Computed values

| crystal | symmetry | system | method | result |
|---|---|---|---|---|
| Ag1 Al6 Cu1 Nb4 | C2/m, no. 12 | - | r²SCAN | density of states within about 0.4 eV of the Fermi level 0.420 states/eV per atom |
| Lu1 O6 Sc2 Sn3 | C2/m, no. 12 | - | r²SCAN | density of states within about 0.4 eV of the Fermi level 0.117 states/eV per atom; highest zone-centre vibration of the computed cell 583.4 cm⁻¹; energy of mixing from ScSnO2 and LuSnO2 in the R-3m structure 2.918 meV/atom |
| Bi3 La3 Se1 Te2 Y3 | Cm, no. 8 | under 4 GPa | r²SCAN+SOC | density of states within about 0.4 eV of the Fermi level 0.441 states/eV per atom |
| Ca1 Ge1 Ru2 Si1 Sr1 | P4mm, no. 99 | - | HSEsol | density of states within about 0.4 eV of the Fermi level 0.242 states/eV per atom; energy of mixing from SrCaRu2Ge2 and SrCaRu2Si2 in the P4mm structure -5.818 meV/atom |
| Au2 Co1 Ni1 Sn8 | I4/mmm, no. 139 | - | HSE | density of states within about 0.4 eV of the Fermi level 0.407 states/eV per atom; highest zone-centre vibration of the computed cell 168.3 cm⁻¹; energy of mixing from CoAuSn4 and NiAuSn4 in the P4/mmm structure 0.804 meV/atom |
| Ag3 Al1 B8 | P6/mmm, no. 191 | - | HSE | density of states within about 0.4 eV of the Fermi level 0.188 states/eV per atom |
| SrCa2LaNi | P4/mmm | - | GGA-PBEsol | density of states within about 0.4 eV of the Fermi level 0.907 states/eV per atom |
| Al9 Co2 Sr1 | P6/mmm, no. 191 | - | TPSS | density of states within about 0.4 eV of the Fermi level 0.212 states/eV per atom |
| Hf1 N6 Ta5 | P-6m2, no. 187 | - | r²SCAN | density of states within about 0.4 eV of the Fermi level 0.192 states/eV per atom |
| HfTi2C3 | P-3m1 | at 15 GPa | r²SCAN | density of states within about 0.4 eV of the Fermi level 0.115 states/eV per atom |
| Ag3 Au1 Te2 Y4 | Imm2, no. 44 | - | GGA-PBEsol | density of states within about 0.4 eV of the Fermi level 0.880 states/eV per atom; highest zone-centre vibration of the computed cell 223.4 cm⁻¹; energy of mixing from Y2Ag2Te and Y2Au2Te in the P-6m2 structure -3.289 meV/atom |
| ZrTaPd10 | C2/m | - | GGA-PBEsol | density of states within about 0.4 eV of the Fermi level 0.529 states/eV per atom; shear modulus (Hill average) 82.70 GPa; Young's modulus (Hill average) 218.7 GPa; Poisson's ratio (Hill average) 0.322; longitudinal speed of sound in a polycrystal 5.070 km/s; transverse speed of sound in a polycrystal 2.597 km/s |